Simulation summary

[PBEsol] ZrPdAg [P63/mmc], (11-20) facet, 4.7 Å film: work function Φ = 4.38 eV
[r2SCAN] Zr2MnIr2NiAl2 [P-4m2], neutral Ir vacancy (site 2 of 2), 32-atom cell (remark: doubtful: the cells may be in different spin or electronic states, so their differences needn't come from the stated change): density of states within about 0.4 eV of the Fermi energy = 0.598 states/eV per atom, net magnetic moment of the simulation cell (spin only) = 10.87 μ_B
[AM05] SnGe4Se3Te2 [Cm], neutral Te-on-Ge antisite (site 4 of 4), 30-atom cell, from the pure elements (remark: doubtful: it includes the strain energy of another functional's geometry): defect formation enthalpy ΔH_f = 1.39 eV
[LDA] YAu2Ga2 [I4/mmm], (100) facet, 4.0 Å film: work function Φ = 4.61 eV
[rev-vdW-DF2] 2H-MoTe2 [P63/mmc], Ca at the Mo position, 1 in 8: ΔE_sub = 0.89 eV
[MACE-MPA-0 (machine-learned potential)] Ta5Mo4Ni [P4/mmm]: enthalpy of formation = -0.18 eV atom⁻¹
[PBEsol] CaLaPd2As2 [P-3m1], (11-20) facet, 4.3 Å film: density of states within about 0.2 eV of the Fermi energy = 1.188 states/eV per atom
[SOGGA] Au4Cu [I4/mmm], (101) surface, 8.5 Å film (remark: doubtful: it includes the strain energy of another functional's geometry): surface energy γ = 1.44 J/m^2 [observed: Cu0.2Au0.8 (alloy): mean surface energy = 1.14 J/m² (1123 K)]